{"formula": "gas-phase ligand exchange Pt(MeCp)(CH3)3 + AlH3 → PtH(MeCp)(CH3)2 + AlH2(CH3)", "xc": "ωB97M-V//ωB97X-D3(BJ)", "quantum tunnelling correction factor at 100 °C from the Eckart model for the highest transition state": 1.1, "quantum tunnelling correction factor at 200 °C from the Eckart model for the highest transition state": 1, "quantum tunnelling correction factor at 300 °C from the Eckart model for the highest transition state": 1, "quantum tunnelling correction factor at 400 °C from the Eckart model for the highest transition state": 1}
{"formula": "the aqueous cleavage of the B-O bond of B(OH)2-OSi(OH)3 (a cluster model of borosilicate glass) by H2F3⁻", "case": "3 further explicit waters, etchant at 1 mol/L, associative path", "xc": "ωB97M-V/C-PCM//B3LYP-D4", "remark": "this method missed its lab check; the change with temperature is unreliable", "log10 of the Eyring rate constant per bond (s⁻¹) at 80 °C and 1 M etchant": 5.0}
{"formula": "gas-phase reaction IrH(PF3)4 → Ir(PF3)4 + H", "xc": "a collision-limit estimate on PBE0-D3(BJ)", "remark": "not checked against measurements", "upper bound on log10(k∞/s⁻¹) at 200 °C": -19.1, "upper bound on log10(k∞/s⁻¹) at 300 °C": -12.6, "upper bound on log10(k∞/s⁻¹) at 400 °C": -8.0}
{"formula": "P42/nmc tetragonal HfO2, Y on 6.25% of cation sites, compensating O vacancies on 1.56% of O sites", "case": "epitaxially strained to the (001) plane of the polar phase at +1% biaxial strain, in its own lowest-energy orientation, single Hf30Y2O63 SQS", "xc": "r2SCAN+rVV10", "remark": "the tetragonal cell is distorted, and is tetragonal only on average", "Q_Bader(Y), mean [e]": 2.26, "Q_Bader(Hf), mean [e]": 2.73, "Q_Bader(O), mean [e]": -1.37}
{"formula": "a-InGaZnO4 at a low density of 4.75 g/cm³", "case": "Ga atom (bonded to 4 O; 3.69 Å from the defect) at an O vacancy (charge +2; the missing O was bonded to 1 In and 2 Ga; nearest metals In at 2.5 Å, Ga at 2.6 Å, Ga at 2.8 Å, Zn at 3.3 Å and Zn at 3.3 Å)", "xc": "LAK on r2SCAN geometries", "remark": "such values missed their lab check; a learned potential made the glass; the sign means little, as η is near 1", "⁷¹Ga quadrupolar coupling constant C_Q [MHz]": 11.6}
{"formula": "CHCHCHC adsorbed on W(110)", "xc": "rev-vdW-DF2", "shortest interfacial C–W bond, adsorbate C to surface W [Å]": 2.02, "r_max(C–C), adsorbate-internal bonds [Å]": 1.49, "d_max(C-H) within the adsorbate [Å]": 1.12}
{"formula": "surface-bound Al(CH3)2F on aluminum-terminated Al3Ti(110)", "xc": "rev-vdW-DF2", "remark": "some starts fell apart, so it may be short-lived", "d_min(Al_ads-Al_surf) [Å]": 2.73, "shortest interfacial Al–Ti bond, adsorbate Al to surface Ti [Å]": 2.75, "shortest interfacial C–Al bond, adsorbate C to surface Al [Å]": 2.10, "shortest interfacial F–Al bond, adsorbate F to surface Al [Å]": 1.90, "d_max(Al-C) within the adsorbate [Å]": 2.47, "intra-adsorbate Al–F bond length [Å]": 1.87}
{"formula": "GaN (P63mc) with Te on 1.39% of the N sites (6.1×10²⁰ cm⁻³)", "case": "periodic array of neutral dopants, at the undoped r2SCAN lattice, no spin-orbit coupling", "xc": "TASK on r2SCAN geometries", "remark": "not checked against measurements", "change in energy with doping of the lowest level arising from valence band edge splitting [eV]": -0.165, "spectral weight of the lowest sublevel of the split valence band edge [%]": 12, "shift of the second-lowest VBM sublevel (doped − undoped) [eV]": 0.065, "spectral weight w of the second-lowest-lying state split from the VB edge [%]": 81}
{"formula": "monoclinic gallium sesquioxide", "case": "vacancy–carbon complex (V_O–C_O), minimum-energy configuration at every charge state", "xc": "DFT (r2SCAN)", "remark": "not checked against measurements", "charge-state -2 relaxation volume, Fermi level pinned to the valence band edge [Å3]": 8.8, "relaxation volume for q = -2, EF at the CBM [Å3]": -5.6, "∂E^f/∂ε_biax, (001) plane, tensile ε > 0, q = -2, EF = VBM [meV/%]": -112, "strain derivative of the defect formation energy under uniaxial tension along [100], charge state -2, Fermi level at the VBM [meV/%]": -106}
{"formula": "amorphous gallium zinc oxide (Ga:Zn = 1:1 in atomic ratio) with interstitial oxygen", "case": "at a site where it rests at charge 0 as a peroxide ion, with O bonded to Zn at 1.99 Å, Ga at 2.01 Å, and O bonded to Ga at 1.89 Å", "xc": "HSE06 (relaxed in HSE06)", "remark": "a learned potential made the glass; not checked against measurements, and a related check on crystals missed; one site in one model; includes a lasting rearrangement of the glass", "effective U parameter (correlation energy) [eV]": -0.51}
{"formula": "surface step CHC(C)O* + O* → CC(C)O* + OH* on the (321) face of molybdenum", "xc": "optB88-vdW//rev-vdW-DF2", "remark": "the same calculation in rev-vdW-DF2 missed its lab check", "activation energy Ea (reference: reactants adsorbed separately) [eV]": 1.99}
{"formula": "adsorbate-free monoclinic HfO2(001) surface", "case": "ordered monolayer of the phosphonic acid C8H19O3P (R-PO(OH)2 → RPO3H* + H*, R = octyl, H* on a surface anion), grafting density 3.79 molecules/nm², 1 per simulation cell", "xc": "r2SCAN+rVV10 on rev-vdW-DF2 geometries", "remark": "this kind of calculation missed its lab check; such changes were mostly too negative", "work function change upon coating (vacuum level shift, no band bending) [eV]": -1.52}
{"formula": "P42/nmc tetragonal Hf0.5Zr0.5O2, Sc on 6.25% of cation sites, compensating O vacancies on 1.56% of O sites", "case": "epitaxially strained to the (111) plane of the polar phase at -1% biaxial strain, in its own lowest-energy orientation, single Hf15Zr15Sc2O63 SQS", "xc": "r2SCAN+rVV10", "remark": "not checked against measurements", "shortest pseudocubic lattice parameter [Å]": 5.062, "intermediate edge length of the pseudocubic cell [Å]": 5.066, "max(apc, bpc, cpc) [Å]": 5.165}
{"formula": "rutile TiO2", "case": "(100) film at -0.5% biaxial strain, space group Pnnm, the ideal rutile cell's axes, single domain at 0 K and fixed strain", "xc": "r2SCAN+rVV10 with PBEsol's Born charges and ε∞", "remark": "this method missed its lab check; undoped rutile TiO2 comes out much too soft", "orientationally averaged static dielectric constant": 265, "out-of-plane ε(0)": 252, "total (electronic + ionic) dielectric constant along a": 252, "static dielectric tensor component εbb": 213, "static k value in the c direction": 330}
{"formula": "CrB-type scandium monosilicide", "sg": "#63", "xc": "hybrid DFT (HSE06)", "remark": "not checked against measurements", "a-axis ρ₀λ figure of merit in the constant-mean-free-path approximation [×10⁻¹⁶ Ω m²]": 38.9, "ρ₀λ product along b (constant mean free path approximation) [×10⁻¹⁶ Ω m²]": 29.5, "product of bulk resistivity and electron mean free path for current along c, with constant mean free path [×10⁻¹⁶ Ω m²]": 7.00, "orientation-averaged ρ₀λ figure of merit in the constant-mean-free-path approximation [×10⁻¹⁶ Ω m²]": 14.8}
{"formula": "bare Si(001)-2×1", "case": "band of the symmetric Si-H stretch of SiH2 bonded to two Ge (one mode per cell) at the reacting site after the step SiH2(g) → SiH2* (at neighbouring atoms of two dimers in one row (bare Ge and bare Ge)), computational cell 2.4 nm² in area", "xc": "DFT (PBEsol)", "remark": "not checked against measurements; the product may have lower forms", "IR intensity per cell from the dynamic dipole normal to the surface [km/mol]": 29}
{"formula": "wurtzite-type CoO(0001) surface with a bridging OH coverage of 5.7 nm⁻² (model of the native oxide of Co)", "case": "reaction HfCl4 → HfCl3* + Cl* at a full inhibitor layer of aniline (bound by aniline + OH* → C6H6N* + H2O; 3.6 per nm²), less one molecule per cell,, at a gas pressure of 10 Pa, in a 1.40 nm² simulation cell", "xc": "transition-state theory on r2SCAN+rVV10", "remark": "not checked against measurements; with estimated vibrations", "lg(A/s⁻¹) for the forward reaction of the adsorbed reactant, T = 250 °C": 13.1, "log10 of the rate constant from the adsorbed state in s⁻¹ at 250 °C": 9.9}
{"formula": "amorphous indium gallium zinc oxide with an atomic ratio of In:Ga:Zn = 3:1:2", "case": "O atom (bonded to 4 In; 3.11 Å from the defect) at an O vacancy holding one H (charge +1; as H on metal; the missing O was bonded to 3 In and 1 Zn; nearest metals Zn at 2.0 Å, In at 2.2 Å, In at 2.5 Å, In at 2.5 Å and In at 3.6 Å)", "xc": "DFT (r2SCAN)", "remark": "such values missed their lab check; a learned potential made the glass", "¹⁷O C_Q [MHz]": 2.21, "electric field gradient asymmetry parameter": 0.40}
{"formula": "In-Ga-O in the amorphous phase (In:Ga at. ratio 1:1)", "case": "In atom (bonded to 5 O; to 6 O without the defect; 2.74 Å from the defect) at interstitial H (charge -1; as a hydroxyl; nearest metals Ga at 2.4 Å, In at 2.6 Å, In at 2.7 Å, Ga at 2.8 Å and Ga at 2.9 Å)", "xc": "HSE06 on r2SCAN geometries", "remark": "such values missed their lab check, which had only other elements; a learned potential made the glass; the structure isn't a minimum in HSE06; metals trap two of the electrons, and in HSE06 such forms are almost never as stable as charge +1; includes a lasting rearrangement of the glass", "¹¹⁵In NMR quadrupolar coupling parameter C_Q [MHz]": -319}
{"formula": "Ce-doped monoclinic (P21/c) HfO2 with 6.25% of the cation sites substituted, the dopants filling adjacent cation planes in turn, normal to the polar phase's c axis", "case": "Hf30Ce2O64 supercell, zero stress", "xc": "DFT (PBEsol)", "remark": "not checked against measurements", "mean high-frequency relative permittivity": 5.11}
{"formula": "the gas-phase reaction AlCl2(dmp) → AlCl2 + dmp", "case": "dmp: 3-dimethylaminopropyl", "xc": "a collision-limit estimate on PBE0-D3(BJ)", "remark": "not checked against measurements", "upper bound on log10(k∞/s⁻¹) at 200 °C": -28.3, "upper bound on log10(k∞/s⁻¹) at 300 °C": -19.7, "upper bound on log10(k∞/s⁻¹) at 400 °C": -13.7}
{"formula": "tetragonal moly disilicide (MoSi2)", "sg": "#139", "case": "unsupported (110) film with a thickness of 1.81 nm, made, thickness: 8 atomic layers, adsorbate: O (ordered, top side only), coverage: 5.6 atoms/nm²", "xc": "RPBE on rescaled r2SCAN geometries", "DOS(EF) normalised by the number of atoms in the conductor [states/(eV atom)]": 0.274}
{"formula": "formation of CpNiH and BH2CH2CHCH2 from CpNi(allyl) and BH3 by gas-phase ligand exchange", "xc": "collision-limit rate theory on PW6B95-D3(BJ)//ωB97X-D3(BJ)", "remark": "not checked against measurements; no saddle was found, and the real rate may be far lower; needs a change of spin, so may be far slower", "log10 k (upper bound, k in cm³ molecule⁻¹ s⁻¹, triplet path, high-pressure limit, 100 °C)": -16.4, "log10 k (upper bound, k in cm³ molecule⁻¹ s⁻¹, triplet path, high-pressure limit, 200 °C)": -14.2, "log10 k (upper bound, k in cm³ molecule⁻¹ s⁻¹, triplet path, high-pressure limit, 300 °C)": -12.7, "log10 k (upper bound, k in cm³ molecule⁻¹ s⁻¹, triplet path, high-pressure limit, 400 °C)": -11.7}
{"formula": "Ru(0001), with a quarter layer of O in hcp hollows (2×2)", "case": "C atom (bonded to 3 C and Ru; one of 2 alike) of intact adsorbed Ru(EtCp)2, coverage 0.99 per nm²", "xc": "PBEsol ΔSCF on r2SCAN+rVV10 geometries", "remark": "its lab check passed, but had no case like this; the hole is probably overscreened in this small cell", "EB(C 1s) (EF = 0, calibrated to one experimental line) [eV]": 284.83}